Simulation summary

α-aluminum(III) oxide (R-3c), interstitial hydrogen complexed with oxygen-site nitrogen (H<sub>i</sub>–N<sub>O</sub>), charge -1, spin 1/2, about C1 symmetry, nucleus: Al with 6 O at 1.88 to 1.97 Å and 1 H at 1.93 Å, 1.93 Å from the atom with the most spin by HSE06 (remark: this charge is never the stable one; the isotropic part lacks core polarization) -> isotropic ²⁷Al hyperfine coupling a -26.1 MHz, axial ²⁷Al hyperfine coupling b (A∥ = a + 2b) 3.34 MHz